Computed values

r2SCAN+rVV10 gives Sn3Sb4 in P-43m an electrons per atom (filled shells, Sn 5s) of 1.4, a band centre from the valence band top (filled shells, Sn 5s) of -7.53 eV, an electrons per atom (filled shells, Sn 5p) of 2.5, a band centre from the valence band top (filled shells, Sn 5p) of -3.24 eV, an electrons per atom (filled shells, Sb 5s) of 1.7 and a band centre from the valence band top (filled shells, Sb 5s) of -8.87 eV.
r²SCAN predicts that CaMg₄Au₅ in P4/mmm has a states at the Fermi level per eV per atom of its element (Ca 3d) of 0.47 and a states at the Fermi level per eV per atom of its element (Au 5d) of 0.050.
r²SCAN predicts that Sc4PtAu3 in Pmm2 has a colour CIELAB (L*) of 77, a colour CIELAB (a*) of 1, a colour CIELAB (b*) of 14 and a colour CIELAB (C*) of 14.
r²SCAN gives La₄Ni₂Pd₅ in P2/m an elastic constant (C11) of 124 GPa, an elastic constant (C12) of 66.0 GPa, an elastic constant (C13) of 70.9 GPa, an elastic constant (C22) of 123 GPa, an elastic constant (C23) of 67.8 GPa and an elastic constant (C33) of 131 GPa.
r2SCAN+U predicts that Fr₂MoF₅ in P4/mmm has an electron mass (in the ab plane) of 0.49 m_e and an electron mass (along c) of 0.64 m_e.
r2SCAN+rVV10 shifted to the HSE06 gap predicts that Tl₂YGaCl₆ in R-3 has an onset of direct absorption at 1 per μm of 4.21 eV, a calculated onset above band gap of 0.55 eV, an onset of direct absorption at 10 per μm of 4.47 eV, a direct absorption at 589 nm of 0.00 per μm and an efficiency of an ideal solar cell 0.5 μm thick by direct absorption of 0.1 %.
r2SCAN+rVV10 predicts that BaCu2Sb3 in I4/mmm has a mean Bader charge (Ba) of 1.25 e, a mean Bader charge (Cu) of -0.09 e and a mean Bader charge (Sb) of -0.36 e.
r²SCAN predicts that BiRuSe in P21/c has a nearest neighbours (Ru–Se) of 2.44 Å and a nearest neighbours (Bi–Ru) of 2.72 Å.
r²SCAN gives MgIrIn in Pmmm a formation energy of -0.4 eV/atom.
r2SCAN+rVV10 predicts that C2H18MgN2O12S2 in P-1 has a nearest neighbours (H–O) of 0.98 Å, a nearest neighbours (N–H) of 1.03 Å, a nearest neighbours (H–C) of 1.09 Å, a nearest neighbours (S–O) of 1.47 Å and a nearest neighbours (Mg–O) of 2.07 Å.
r²SCAN gives Na₂Cu₂ThSe₄ in C2/m an electron effective mass of 0.79 m_e.
r²SCAN predicts that YRu2P2 in I4/mmm has a mean Bader charge (Y) of 1.75 e, a mean Bader charge (Ru) of -0.34 e and a mean Bader charge (P) of -0.54 e.
r²SCAN predicts that Na2BeGeO4 in P21/c has a distance to the next valence band of 0.00 eV.
r²SCAN gives V6Cr2Ga in C2/m a mean Bader charge (V) of 0.28 e, a mean Bader charge (Cr) of -0.36 e and a mean Bader charge (Ga) of -0.96 e.
r2SCAN+U predicts that BiCoSeO₆ in P-31c has a mean Bader charge (Bi) of 2.15 e, a mean Bader charge (Co) of 1.54 e, a mean Bader charge (Se) of 2.87 e and a mean Bader charge (O) of -1.09 e.
r²SCAN predicts that Pd₄Cu₃Ag₂ in C2/m has an electrons per atom (filled shells, Pd 4d) of 9.5, a band centre from the Fermi level (filled shells, Pd 4d) of -2.30 eV, an electrons per atom (filled shells, Cu 3d) of 9.8, a band centre from the Fermi level (filled shells, Cu 3d) of -2.08 eV, an electrons per atom (filled shells, Ag 4d) of 9.8 and a band centre from the Fermi level (filled shells, Ag 4d) of -4.53 eV.
r2SCAN+rVV10 predicts that RaGa₂GeSe₆ in P1 has an electrons per atom (filled shells, Ga 4s) of 1.0, a band centre from the valence band top (filled shells, Ga 4s) of -7.01 eV, an electrons per atom (filled shells, Ga 4p) of 1.8, an electrons per atom (filled shells, Ge 4s) of 1.3, a band centre from the valence band top (filled shells, Ge 4s) of -9.38 eV and an electrons per atom (filled shells, Ge 4p) of 2.3.
r2SCAN+rVV10 predicts that CsZnAlAs₂ in Cmme has a gap slope with pressure of -56.0 meV/GPa, a calculated gap slope with log volume of 1.37 eV, a calculated least direct gap slope with log volume of 0.92 eV and a hydrostatic bulk modulus of 24.5 GPa.
r²SCAN gives Ca2Pd3Pt in R-3m a quadrupole coupling size (Pd) of 173 MHz and a highest NQR line (Pd) of 51.7 MHz.
r²SCAN predicts that Hf₆MnTe₂ in P-62m has a mean Bader basin volume (Hf) of 18.0 Å³, a mean Bader basin volume (Mn) of 20.2 Å³ and a mean Bader basin volume (Te) of 28.9 Å³.
r2SCAN+rVV10 gives K₂Sc₂PaSe₆ in C2/m a hole mass (at 2° from a) of 36 m_e.
r2SCAN+rVV10 gives C₁₅H₁₀F₃N₅O₂ in P-1 an electron effective mass of 4.90 m_e.
r2SCAN+U predicts that ferroaxinite (Ca₂FeAl₂HSi₄BO₁₆) has a site moments (Fe) of 3.40 μB.
r2SCAN+U+rVV10 predicts that CrI3 in R-3 has an elastic constant (C11) of 48.7 GPa, an elastic constant (C12) of 11.6 GPa, an elastic constant (C13) of 5.8 GPa, an elastic constant (C33) of 23.8 GPa, an elastic constant (C44) of 6.3 GPa and an elastic constant (C14) of -0.1 GPa.